Computed values

Compound  Space group  Case  lab value  Functional  Remark  Result
SrSeO3 (strontium selenite)  No. 11  (001) face, t_film = 6.2 Å  -  r2SCAN  -  specific surface energy 0.3 J/m2
Nb2W3Mo6  C2/m  -  -  r2SCAN  -  density of states within about 0.4 eV of the Fermi energy 0.505 states/eV per atom
Ge4SeTe3  No. 8  Se_Te⁰ (site 1 of 2), vs. pure elements, 24 atoms/cell  -  r2SCAN  -  defect formation enthalpy ΔHf -0.2 eV
YZrN2  P4/mmm  (110) surface, 4.7 Å film  -  WC  doubtful: it includes the strain energy of another functional's geometry  specific surface energy 1.5 J/m2
AsB3N2  No. 156  N_i⁰, vs. pure elements, 48 atoms/cell  -  SOGGA  doubtful: it includes the strain energy of another functional's geometry  defect formation enthalpy ΔHf 1.8 eV
WPd3  Pmmn  -  -  PBEsol  -  density of states within about 0.2 eV of the Fermi energy 0.642 states/eV per atom; Voigt–Reuss–Hill shear modulus 97.07 GPa; E_Hill 258.8 GPa; Voigt-Reuss-Hill Poisson ratio ν_VRH 0.333; isotropic aggregate VP 5.197 km/s; transverse acoustic velocity vT in polycrystalline form 2.601 km/s
Ge2La3Ni3  No. 63  -  -  PBEsol  -  incompressibility 70 GPa
Mg2MnS8Sc3  No. 166  Na_Mg, substituted fraction x = 1/4  -  TM  doubtful: it includes the strain energy of another functional's geometry  substitution energy E_sub 1.2 eV
LaPd4Sn2(001)  No. 136  t_film = 4.2 Å  -  HSE06  doubtful: it includes the strain energy of another functional's geometry  specific surface energy 1.1 J/m2
Hf2S10VZr2  No. 156  Br_S (site 2 of 10), substituted fraction x = 1/30  -  HSE06+D3(BJ)  doubtful: the moment doesn't fit the electron count, so bands are partly filled on this k-mesh  calculated HOMO-LUMO gap 0.000 eV; M_tot per cell 2.5 μB; max. atomic spin moment ms 1.485 μB
Cu2GeS2Te  No. 44  -  -  PBEsol  -  formation energy from the elements -0.3 eV/atom
Ca2CuF8  C2/m  (100) surface, 4.4 Å film  -  r2SCAN  -  E_vac − E_VBM 7.0 eV
As2BGa  No. 156  -  -  SCAN  -  calculated widest band gap in the vicinity of the Fermi level 0.376 eV; calculated HOMO-LUMO gap 0.376 eV
black P  Cmce  -  bulk modulus = 30.4 GPa (black, 298 K, isothermal)  rVV10  -  incompressibility 34 GPa
EuKNaNbO5  No. 129  W_Nb, substituted fraction x = 1/4  -  PBEsol  -  calculated widest band gap in the vicinity of the Fermi level 1.619 eV; calculated HOMO-LUMO gap 0.000 eV
LaTaO4 (lanthanum tantalate)  No. 88  (101) face, t_film = 9.7 Å  -  HSE06  -  E_vac − E_VBM 6.3 eV